At the transition-state theory on rev-vdW-DF2//r²SCAN+rVV10 (no better than guessing on published processes) level, the initial uptake of tricarbonyl(trimethylenemethane)ruthenium after the inhibitor acetic acid (100 Pa; a full layer wherever it stays) on TiN(111) with a monolayer of O occupying the next N sites and an H:O ratio of 1:3 in that layer, versus amorphous SiO₂ with 4.1 OH per nm² (precursor at 10 Pa) (remark: this method missed its lab check on sticking probabilities; first steps on ideal surfaces, not a film's selectivity; one patch of a glass that a learned potential made; the limits are for a further step that takes 1 s or no time; the reference surface relaxed to a lower form; the slab has a lower form; this approach missed its lab check on selectivity; uptake on SiO2 may be too high; uptake on oxidised TiN is rough) shows a lower-bound log₁₀ uptake-rate ratio, oxidised TiN/SiO₂, at 150 °C of 4.3 and an upper bound of the log10 uptake-rate ratio of oxidised TiN to SiO₂ at 150 °C of 5.7.